Simulation summary

HfSiO4 (I41/amd, tetragonal), substitutional platinum impurity at the silicon site; DFT (r2SCAN) (remark: this charge state isn't settled); shortest Pt–O separation, defect charge +2: 1.81 Å; off-center displacement of Pt (charge state +2): 0.30 Å